Task: estimate the r2SCAN result for La2NiRh3Ge4 (P-4m2).
Answer: average net Bader charge per La atom 1.59 e, average net Bader charge per Ni atom -0.21 e, average net Bader charge per Rh atom -0.88 e and average net Bader charge per Ge atom -0.08 e

Task: estimate the r2SCAN result for Au4Y3Ca (R-3m, No. 166).
Answer: average net Bader charge per Ca atom 1.37 e, average net Bader charge per Y atom 1.74 e and average net Bader charge per Au atom -1.65 e

Task: estimate the r2SCAN+U+rVV10 result for CuAsBrCl6 (P1).
Answer: average net Bader charge per Cu atom 0.98 e, average net Bader charge per As atom 1.38 e, average net Bader charge per Br atom 0.22 e and average net Bader charge per Cl atom -0.43 e

Task: estimate the r2SCAN+rVV10 result for C16H16N2S2 (P-1, No. 2).
Answer: average net Bader charge per C atom 0.06 e, average net Bader charge per H atom 0.11 e, average net Bader charge per N atom -1.29 e and average net Bader charge per S atom -0.05 e

Task: estimate the r2SCAN result for SnNi4Lu (F-43m, No. 216).
Answer: average net Bader charge per Lu atom 1.55 e, average net Bader charge per Ni atom -0.42 e and average net Bader charge per Sn atom 0.13 e

Task: estimate the r2SCAN result for SrRuOsP2 (I-4m2).
Answer: average net Bader charge per Sr atom 1.45 e, average net Bader charge per Ru atom -0.14 e, average net Bader charge per Os atom -0.31 e and average net Bader charge per P atom -0.50 e

Task: estimate the r2SCAN result for CuGdCaSe2S (Cmcm, No. 63).
Answer: average net Bader charge per Ca atom 1.54 e, average net Bader charge per Gd atom 1.84 e, average net Bader charge per Cu atom 0.33 e, average net Bader charge per Se atom -1.21 e and average net Bader charge per S atom -1.28 e

Task: estimate the r2SCAN result for GaIn8 (I4/mmm, No. 139).
Answer: average net Bader charge per In atom 0.02 e and average net Bader charge per Ga atom -0.14 e

Task: estimate the r2SCAN result for Au2RhY (I4/mmm, No. 139).
Answer: average net Bader charge per Y atom 1.74 e, average net Bader charge per Rh atom -0.60 e and average net Bader charge per Au atom -0.57 e

Task: estimate the r2SCAN result for Pt2La5 (C2/c, No. 15).
Answer: average net Bader charge per La atom 0.89 e and average net Bader charge per Pt atom -2.22 e

Q: What does r2SCAN+rVV10 give for Tl3(SeH)4 (P-1)?
A: The average net Bader charge per Tl atom is 0.56 e, the average net Bader charge per H atom is -0.10 e and the average net Bader charge per Se atom is -0.32 e.

Q: What does r2SCAN give for AuPd5Sb (P4/mmm, No. 123)?
A: The average net Bader charge per Pd atom is -0.11 e, the average net Bader charge per Au atom is -0.18 e and the average net Bader charge per Sb atom is 0.74 e.